Sr6PtAg5 in Cmmm, orthorhombic
functional: r²SCAN
mean Bader charge (Sr): 1.30 e
mean Bader charge (Pt): -1.87 e
mean Bader charge (Ag): -1.18 e